Simulation summary

Formula	Space group	Functional	Remark	Excess enthalpy over a mechanical mixture of F-43m InP and F-43m BP [meV per atom]
InBP2	P-4m2	DFT (LDA)	doubtful: it includes the strain energy of another functional's geometry	357.7